Calculated properties

| Crystal | Case | Theory | Remark | Result |
|---|---|---|---|---|
| clean Ru(0001) surface | reaction CCTBA → C12H9Co2O6* + H* (by C-H scission; CCTBA = dicobalt hexacarbonyl tert-butylacetylene) at a full inhibitor layer of (dimethylamino)trimethylsilane (bound by SiMe3(NMe2) → SiC5H14N* + ½ H2; 1.9 per nm²), less one molecule per cell,, A = 1.57 nm², P = 10 Pa | transition-state theory on optB88-vdW//r2SCAN+rVV10 | not checked against measurements; an unconfirmed saddle; with estimated vibrations | log10(r_net / s⁻¹) per site at 150 °C, competing reactions neglected 4.1; log10(r_net / s⁻¹) per site at 250 °C, competing reactions neglected 4.1; log10(r_net / s⁻¹) per site at 350 °C, competing reactions neglected 4.0 |
| clean W(110) surface | reaction SiH3(NiPr2) → SiH2(NiPr2)* + H* (SiH3(NiPr2) = (diisopropylamino)silane) at a full inhibitor layer of aniline (bound by aniline → C6H6N* + ½ H2; 2.7 per nm²), A = 1.48 nm², P = 10 Pa | transition-state theory on rev-vdW-DF2//r2SCAN+rVV10 | not checked against measurements; a higher saddle may lie on the way; an unconfirmed saddle; assumes that the H is carried off; with estimated vibrations | log10(r_net / s⁻¹) per site at 150 °C, competing reactions neglected 4.3; log10(r_net / s⁻¹) per site at 250 °C, competing reactions neglected 4.3; log10(r_net / s⁻¹) per site at 350 °C, competing reactions neglected 4.3 |
| amorphous HfO₂ with 6.7 OH per 100 Å² of surface | reaction O-H* + HfCl4 → O-HfCl3* + HCl at a full inhibitor layer of methanethiol (bound by MeSH + OH* → CH3S* + H2O; 3.3 per nm²), less one molecule per cell,, A = 1.19 nm², P = 10 Pa | transition-state theory on HSE06-D3(BJ)//r2SCAN+rVV10 | not checked against measurements; from a constrained structure, not a true saddle; one patch of a glass that a learned potential made; with estimated vibrations | log10(r_net / s⁻¹) per site at 150 °C, competing reactions neglected 0.0; log10(r_net / s⁻¹) per site at 250 °C, competing reactions neglected 2.4; log10(r_net / s⁻¹) per site at 350 °C, competing reactions neglected 3.8 |
| α-cristobalite SiO₂(101) surface with 4.9 Si-H groups per nm² | reaction Si-H* + Ru(PhEt)(Et-chd) → Si-Ru(Et-chd)(PhEt·H)* (Ru(PhEt)(Et-chd) = (1-ethyl-1,4-cyclohexadiene)(ethylbenzene)ruthenium), A = 1.63 nm², P = 10 Pa | transition-state theory on optB88-vdW//r2SCAN+rVV10 | r2SCAN+rVV10 missed its lab check on sticking probabilities; a lower path may exist; the path runs on past a lower product; the product can fall back, so it assumes a further step that takes 1 s; with estimated vibrations | log10(r_net / s⁻¹) per site at 150 °C, competing reactions neglected -18.8; log10(r_net / s⁻¹) per site at 250 °C, competing reactions neglected -17.8; log10(r_net / s⁻¹) per site at 350 °C, competing reactions neglected -17.1; log10(r_net / s⁻¹) per site at 450 °C, competing reactions neglected -16.6 |
| TiN(111), with a full layer of O in the places of the next N, and H on one O in three | reaction O-H* + HfCl4 → O-HfCl3* + HCl at a full inhibitor layer of 3-hexyne (bound by hexyne + H* → C6H11*; 3.1 per nm²), 1.62 nm² cell, gas at 10 Pa | transition-state theory on r2SCAN+rVV10 | not checked against measurements; from a constrained structure, not a true saddle; the separated products may be too high; the true top may be higher; with estimated vibrations | log10(r_net / s⁻¹) per site at 150 °C, competing reactions neglected -13.9; log10(r_net / s⁻¹) per site at 250 °C, competing reactions neglected -11.6; log10(r_net / s⁻¹) per site at 350 °C, competing reactions neglected -10.0 |
| clean Cu(111) surface | reaction C6H5S* + H2O → PhSH + OH* at a full inhibitor layer of benzenethiol (bound by PhSH → C6H5S* + ½ H2; 5.4 per nm²), A = 1.48 nm², P = 10 Pa | transition-state theory on r2SCAN+rVV10 | this method missed its lab check on layers' densities and losses; includes a rearrangement of the surface; the loss may only thin the layer | log10(r_net / s⁻¹) per site at 150 °C, competing reactions neglected -5.8; log10(r_net / s⁻¹) per site at 250 °C, competing reactions neglected -4.4; log10(r_net / s⁻¹) per site at 350 °C, competing reactions neglected -3.5; log10(r_net / s⁻¹) per site at 450 °C, competing reactions neglected -2.8 |